DFT results

formula; symmetry; method; result
AlIn₂N₄Sc; Cmmm; RS-DDH; computed minimum vertical band gap 1.982 eV
W3Mo3Al2; P-4m2; LDA; atomic volume 14.9 Å^3/atom